We ran r2SCAN on Y2Fe5Al5 (Pmmm) and found that its magnetization M is 0.00 Bohr magnetons per atom.
We ran r²SCAN+U on CoFeP$_2$O$_8$ (P2$_1$/m, #11) and found that its magnetization M is 0.00 Bohr magnetons per atom.
We ran r2SCAN on Cr$_2$MnAg$_2$Se$_6$ (C2/m, #12) and found that its magnetization M is 0.00 Bohr magnetons per atom.
When VTi$_3$ (Fm$\bar{3}$m, #225) is calculated with r2SCAN, the magnetization M is 0.07 Bohr magnetons per atom.
We ran r²SCAN+rVV10 on C16H18CuO10 (P-1) and found that its magnetization M is 0.02 Bohr magnetons per atom.
When Co$_{21}$Cr$_2$B$_6$ (Fm$\bar{3}$m, #225) is calculated with r2SCAN, the magnetization M is 0.82 Bohr magnetons per atom.
We ran r²SCAN+U on BaNi2In8O15 (Cmc21) and found that its magnetization M is 0.00 Bohr magnetons per atom.
When FeV$_2$ (P$\bar{3}$m1, #164) is calculated with r2SCAN, the magnetization M is 0.20 Bohr magnetons per atom.
We ran r²SCAN+U on TcNiO$_5$ (C2/c, #15) and found that its magnetization M is 0.00 Bohr magnetons per atom.
We ran r2SCAN on cobalt (Co) (P6/mmm, #191) and found that its magnetization M is 1.78 Bohr magnetons per atom. Measurements on Co (P63/mmc) find a saturation moment per atom of 1.72 μB (from saturation magnetisation).
We ran r²SCAN+U on MoMn$_2$Sr$_3$O$_9$ (P$\bar{3}$m1, #164) and found that its magnetization M is 0.53 Bohr magnetons per atom.
When TcICl$_3$ (Cc, #9) is calculated with r²SCAN+rVV10, the magnetization M is 0.00 Bohr magnetons per atom.
When Ag$_3$Cr(NH$_3$)$_6$(CN)$_6$·2H$_2$O (P$\bar{1}$, #2) is calculated with r²SCAN+rVV10, the magnetization M is 0.07 Bohr magnetons per atom.
We ran r2SCAN on Eu5Re2O12 (C2/m) and found that its magnetization M is 1.74 Bohr magnetons per atom.
We ran r2SCAN on YbPb$_2$SbO$_6$ (C2/m, #12) and found that its magnetization M is 0.10 Bohr magnetons per atom.
We ran r2SCAN on Tl2Ag5F12 (P-1) and found that its magnetization M is 0.00 Bohr magnetons per atom.
We ran r²SCAN+U on Fe$_3$O$_5$B ludwigite (Pbam, #55) and found that its magnetization M is 0.00 Bohr magnetons per atom.
When SrY2RhO6 (P21/c) is calculated with r2SCAN, the magnetization M is 0.00 Bohr magnetons per atom.
When VK$_2$Cs$_3$F$_9$ (C2/m, #12) is calculated with r²SCAN+U, the magnetization M is 0.07 Bohr magnetons per atom.
When HfCo4Al (F-43m) is calculated with r2SCAN, the magnetization M is 0.87 Bohr magnetons per atom.
We ran r2SCAN on IrCoMnTa (Pmmm, #47) and found that its magnetization M is 1.44 Bohr magnetons per atom.
When Re$_2$Cs$_3$SF$_{10}$ (I4/mmm, #139) is calculated with r2SCAN, the magnetization M is 0.00 Bohr magnetons per atom.
When K$_2$CaCu$_6$O$_{18}$As$_4$ (C2, #5) is calculated with r2SCAN, the magnetization M is 0.00 Bohr magnetons per atom.
We ran r2SCAN on Ti6MnFe (I4/mmm) and found that its magnetization M is 0.00 Bohr magnetons per atom.
We ran r2SCAN on SrTiIr (P4/nmm) and found that its magnetization M is 0.00 Bohr magnetons per atom.
When Pt$_2$Ba$_3$ (R$\bar{3}$c, #167) is calculated with r2SCAN, the magnetization M is 0.04 Bohr magnetons per atom.
When KMgUCl6 (P-31c) is calculated with r²SCAN+U, the magnetization M is 0.33 Bohr magnetons per atom.
When V$_5$K$_3$S$_{10}$ (P1, #1) is calculated with r2SCAN, the magnetization M is 0.44 Bohr magnetons per atom.
When NiMgKAtO$_6$ (P312, #149) is calculated with r²SCAN+U, the magnetization M is 0.00 Bohr magnetons per atom.
We ran r2SCAN on Co$_2$La$_2$Ge$_2$N (C2/m, #12) and found that its magnetization M is 0.34 Bohr magnetons per atom.
When Pt$_5$Pd$_5$Co$_2$ (C2/m, #12) is calculated with r2SCAN, the magnetization M is 0.63 Bohr magnetons per atom.
We ran r2SCAN on Ba2Sr2Zn (I4/mmm) and found that its magnetization M is 0.11 Bohr magnetons per atom.